Calculations on Sr4MnRuO8 in Cmmm with r²SCAN+U yield an elastic stiffness C11 of 212 GPa, an elastic stiffness C12 of 75.4 GPa, an elastic stiffness C13 of 82.9 GPa, an elastic stiffness C22 of 256 GPa, an elastic stiffness C23 of 74.8 GPa and an elastic stiffness C33 of 211 GPa.
With r²SCAN+rVV10, we obtain for OsKCl6 in R-3 a nearest-neighbour Os–Cl distance of 2.30 Å and a nearest-neighbour K–Cl distance of 3.33 Å.
With r²SCAN, we obtain for GaBiSeO6 in P-31c a B/G ratio of 2.13, a longitudinal sound velocity of 6.10 km/s, a transverse sound velocity of 3.28 km/s, an average elastic wave velocity vm of 3.66 km/s, a TD of 476 K and an amorphous limit of the lattice thermal conductivity of 1.3 W/m·K.
Calculations on PdRu6Nb5 in Immm with r²SCAN yield a V/N of 15.6 Å3/atom.
Calculations on Ca2LaYS4 in P2/m with HSE yield a calculated band gap of 0.00 eV.
Calculations on Sr2CuF7 in C2/c with r²SCAN shifted to the HSE06 gap yield a refractive index nb at 589 nm of 1.46, a refractive index at 589 nm in a direction 25° from the a axis of 1.66 and an index of refraction at 589 nm for light polarized 39° from the c-axis of 1.67.
Calculations on Cu2BaSb2 in I4/mmm with r²SCAN yield an ε2 at 3 eV excluding the intraband (Drude) term of 11 and an ε2 at 5 eV excluding the intraband (Drude) term of 6.8.
With r²SCAN, we obtain for SrCa4Zn2 in P21/m a magnetization M of 0.05 μB/atom.
With r²SCAN, we obtain for Y3Zn9Ge2 in Immm a V/N of 17.8 Å3/atom.
With r²SCAN, we obtain for SrAlSi in I41md a Fermi-level density of states of 0.41 per eV per atom.
Calculations on Tl3GeTe3 in P-1 with r²SCAN+rVV10 yield a V/N of 33.8 Å3/atom.
With r²SCAN, we obtain for BiPd6Sc12 in Im-3 a L* of 78, a CIELAB a* of -4, a yellowness (b*) of 9 and a C* value in CIELAB color space of 10.
With r²SCAN shifted to the HSE06 gap + SOC, we obtain for BiCaRbBr6 in P312 a long-wavelength index of refraction of 1.93, a high-frequency dielectric constant of 3.72, a real refractive index (589 nm) of 2.04, a birefringence in the long-wavelength limit of 0.018, an optical anisotropy Δn (589 nm) of 0.026 and a constringence of 10.
With r²SCAN, we obtain for GaNiCe in P-62m a number of 5d electrons per cerium atom in filled states of 2.6, a normalized first moment of the occupied Ce 5d projected density of states about EF of -2.46 eV, a number of 4f electrons per cerium atom in filled states of 1.1, a normalized first moment of the occupied Ce 4f projected density of states about EF of -0.88 eV, a number of 3d electrons per nickel atom in filled states of 8.8 and a normalized first moment of the occupied Ni 3d projected density of states about EF of -2.23 eV.
With HSE, we obtain for potassium hexaiodorhenate in P21/c a calculated band gap of 2.29 eV.
Calculations on Pd2KS3 in R-3m with r²SCAN yield a conduction-band effective mass of 0.49 m0.